According to SevenNet-l3i5 (machine-learned potential), NiCu3 (space group R-3m) has a GH of 50.23 GPa, a Young's modulus E in the Hill approximation of 135.8 GPa, a second-order elastic constant C11 of 187.6 GPa, a second-order elastic constant C12 of 134.9 GPa, a second-order elastic constant C44 of 77.24 GPa and a polycrystalline Poisson's ratio ν (Hill average) of 0.352. At the PET-MAD-S 1.6 (machine-learned potential) level, TiNbAu (space group #129) shows a GH of 41.04 GPa, a Young's modulus E in the Hill approximation of 111.8 GPa, a second-order elastic constant C11 of 159.8 GPa, a second-order elastic constant C12 of 116.9 GPa, a second-order elastic constant C13 of 121.5 GPa and a second-order elastic constant C33 of 188.6 GPa.